Simulation summary

According to ωB97M-V//r2SCAN+rVV10, the reaction C3H9Si* + H2O → C3H10OSi + H* at a full inhibitor layer of (dimethylamino)trimethylsilane (bound by SiMe3(NMe2) + H* → SiC3H9* + C2H7N; 2.8 per nm²) on amorphous SiO₂ surface bearing 4.1 OH groups per nm² (supercell area of 1.45 nm²) (remark: r2SCAN+rVV10 missed its lab check on layers' densities and losses; one patch of a glass that a learned potential made; the slab has a lower form) has a reaction barrier from the adsorbed state of 1.76 eV, a ΔE‡ relative to the separated reactants of 1.22 eV, an E(adsorbed products) − E(separated reactants) of -0.12 eV, an E(separated products) − E(separated reactants) of 0.45 eV and an energy of desorption of the volatile product of 0.57 eV.